- a Si dangling bond (backed by three O) near the interface of SiO2 on Si0.75Ge0.25(110) strained to Si, 4.3 Å into the amorphous SiO2 from interface 2, total charge 0, reaction: Si-H + HCl → Si-Cl + H2: HSE06 + transition-state theory with a kT/h prefactor (remark: one path at one site in one model; an end point may not be fully relaxed; not checked against measurements) log10 kr (s⁻¹, ZPE-corrected, T = 125 °C) -19.5, log10 kr (s⁻¹, ZPE-corrected, T = 400 °C) -6.0
- DB_In (back bonds to 2 P + 1 O) near the Al2O3/InP interface on the In-terminated (001) face of InP, 0.4 Å into the InP from interface 2, the lower cation-terminated (001) face of InP against Al2O3, total charge +1, reaction: In-H + H in a bond of the channel → bare In + H2: HSE06 + transition-state theory with a kT/h prefactor (remark: one path at one site in one model; the atom ends bonded to another, not bare; the bonds that change differ from those named; not checked against measurements) log10 kr (s⁻¹, ZPE-corrected, T = 125 °C) -4.5, log10 kr (s⁻¹, ZPE-corrected, T = 400 °C) 2.9
- an As dangling bond (backed by two Ga and one As) near the interface of Al2O3 on As-terminated GaAs(001), 1.2 Å into the GaAs from interface 1, the upper As-terminated (001) face of GaAs against Al2O3, total charge 0, reaction: among the atoms of As• + HCl, a step that breaks Cl-H and forms As-H: LC-ωPBE + transition-state theory with a kT/h prefactor (remark: one path at one site in one model; a more direct path may be much lower; not checked against measurements) log10 kr (s⁻¹, ZPE-corrected, T = 125 °C) -15.5, log10 kr (s⁻¹, ZPE-corrected, T = 400 °C) -3.6
- oxygen vacancy near the a-Hf0.5Zr0.5O2/a-SiO2 interface, 1.2 Å into the amorphous Hf0.5Zr0.5O2 from interface 1, total charge 0, reaction: the O vacancy + H2 → 2 H on its cations: r²SCAN + transition-state theory with a kT/h prefactor (remark: one path at one site in one model; the H2 is bound to the site; not checked against measurements) log10 kr (s⁻¹, ZPE-corrected, T = 125 °C) -10.3, log10 kr (s⁻¹, ZPE-corrected, T = 400 °C) -0.6